{"compound": "double perovskite Ba₂MnWO₆", "method": "HSE12s", "remark": "not the ground state", "net magnetic moment μ [Bohr magnetons per atom]": 0.5}